| crystal | case | theory | remark | theoretical intrinsic coercivity from the steepest slope of the polarization-reversal path, forward [MV/cm] | intrinsic coercive field from the maximum slope of the switching path, backward [MV/cm] |
|---|---|---|---|---|---|
| wurtzite Al0.75Sc0.25N with Ge on 6.25% of the cation sites and compensating vacancies on 2.08% of the cation sites | stress-free, one quasi-random Al32Sc12Ge3N48 cell, uniform polarization reversal through the layered hexagonal structure | r2SCAN+rVV10 | this method missed its lab check; real films switch at far lower fields | 19.1 | 19.1 |
| wurtzite AlN with 16.7% Zn and 16.7% Si on the cation sublattice | zero stress, single Al32Zn8Si8N48 SQS, homogeneous polarization switching via the nonpolar h-BN-like phase | r2SCAN+rVV10 | this method missed its lab check; real films switch at far lower fields | 40.4 | 40.3 |